Simulation summary

PBEsol (partly with r2SCAN force constants) + T-matrix gives the N vacancy in α-gallium(III) nitride (in the q = +3 charge state) (remark: not checked against measurements; the defect's scattering is probably a little low; a charged defect's resonance can depend on the cell's size; a lower structure may have been missed; this charge state may not be the stable one) a lowest phonon scattering resonance frequency (sharp or broad) from phase-shift analysis of 3.2 THz.
r2SCAN+rVV10 gives perovskite BaZrO3 with 1 Zn for Ba in 8 formula units (stress-free, space group P1, pseudocubic axes a ≤ b ≤ c) (remark: this method missed its lab check; the cell is polar, so this may be a frozen ferroelectric's response) a soft-mode frequency ω_s in the a direction of 214 1/cm, a soft TO mode frequency for E ∥ b of 202 1/cm, a polar soft-mode frequency ω_SM along c of 211 1/cm, a relative weight of the soft mode in the phonon part of the permittivity (E ∥ a) of 0.09, a b-axis soft-mode contribution normalized to the b-axis ionic dielectric constant of 0.16 and a proportion of the ionic dielectric response along c arising from the soft phonon of 0.22.
HSE06 ΔSCF on r2SCAN+rVV10 geometries gives a C atom (in a molecule with no bond to the surface; bonded to 4 C; C-C 1.53 to 1.54 Å) of intact adsorbed 2,2,6,6-tetramethyl-3,5-heptanedione (enol) on hydroxylated α-Al2O3(0001) surface with 15.3 bridging OH groups per nm² (adsorbed at an areal density of 0.73/nm²) (remark: its lab check passed, but had no case like this) a C 1s core-level binding energy (CLBE, from the surface's pre-adsorption vacuum level, aligned to one measured peak) of 290.35 eV.
PBEsol ΔSCF on r2SCAN+rVV10 geometries gives a surface Zn atom (bonded to 4 O, and to O of the adsorbate; 1.4 Å below the adsorbate-free surface's top heavy atom) beside reacted acetic acid (split into C2H3O2 (on Zn) and H (on O)) on hydroxylated wurtzite ZnO(10-10) slab with surface densities of 3.0 terminal OH, 3.0 bridging OH and 3.0 H2O per nm² (adsorbed at an areal density of 0.75/nm²) (remark: its calibration, in a metal, may not carry over; other products may be lower) a Zn 2p3/2 core-level binding energy (CLBE, from the surface's pre-adsorption vacuum level, aligned to one measured peak) of 1025.94 eV.
transition-state theory with Eckart tunneling on ωB97M-V//ωB97X-D3(BJ) gives the gas-phase reaction of MoI4 with CH4 giving the oxidative-addition product MoH(CH3)I4 (remark: this method missed its lab check on rates; needs a change of spin, so may be far slower; may be far slower at low pressure; a path in another spin may be far faster) a log10 of the fraction of collisions leading to reaction at 100 °C (singlet path, high-pressure limit) of -34.6, a log10 of the fraction of collisions leading to reaction at 200 °C (singlet path, high-pressure limit) of -28.1, a log10 of the fraction of collisions leading to reaction at 300 °C (singlet path, high-pressure limit) of -23.7 and a log10 of the fraction of collisions leading to reaction at 400 °C (singlet path, high-pressure limit) of -20.7.
optB88-vdW//rev-vdW-DF2 predicts that the CH3CCCCH2* → CH3CC* + CH2C* step on a mixed Al/Rh-terminated RhAl(110) slab carrying 4.9 co-adsorbed AlCl per nm² (slab area 1.01 × 10⁻¹⁴ cm² per cell) (remark: not checked against measurements; an adsorbed state may be short-lived) has a reaction energy for separately adsorbed reactants and products of 0.01 eV.
transition-state theory on RPBE gives a single Ta adatom on Au(111) (remark: the same calculation in r2SCAN+rVV10 missed its lab check on barriers; the adatom is metastable, as it's lower once it enters or rearranges the surface; the prefactor is assumed, and may be tenfold off; only a scale, as the barrier is under 3 kT) a single-path rate of place exchange between adatom and surface atom at 25 °C of 2.2e+12 s⁻¹, a single-path rate of place exchange between adatom and surface atom at 100 °C of 3.4e+12 s⁻¹, a single-path rate of place exchange between adatom and surface atom at 250 °C of 6e+12 s⁻¹ and a single-path rate of place exchange between adatom and surface atom at 400 °C of 8.8e+12 s⁻¹.
HSE06 predicts that an Y–vacancy defect pair (Y_{Ca}–V_{F}) in calcium fluoride (CaF2) (Fm-3m, no. 225) (minimum-energy configuration at every charge state) (remark: the supercell may bias an open shell's anisotropy; not checked against measurements) has a change in defect formation energy at -1.5% volumetric strain under hydrostatic deformation, charge state -1, Fermi level at the VBM of 73 meV, a change in defect formation energy at +1.5% volumetric strain under hydrostatic deformation, charge state -1, Fermi level at the VBM of -76 meV, a formation energy relative to the unstrained crystal at -2% biaxial strain in the (001) plane, most stable orientation, defect charge -1, Fermi energy at the valence band edge of 62 meV, a formation energy relative to the unstrained crystal at +2% biaxial strain in the (001) plane, most stable orientation, defect charge -1, Fermi energy at the valence band edge of -277 meV, an E_form(ε = -1%) − E_form(ε = 0), uniaxial σ ∥ [110], q = -1, E_F = E_V, lowest-energy orientation of 6 meV and an E_form(ε = +1%) − E_form(ε = 0), uniaxial σ ∥ [110], q = -1, E_F = E_V, lowest-energy orientation of -37 meV.